First-principles data

FeO$_{6}$Rb$_{2}$Ru in R3m; MACE-MPA-0 (machine-learned potential) (remark: doubtful: the cell and its end members may not have kept one structure); excess enthalpy over a mechanical mixture of R$\bar{3}$m RbRuO$_{3}$ and R$\bar{3}$m RbFeO$_{3}$ -96.58 meV atom⁻¹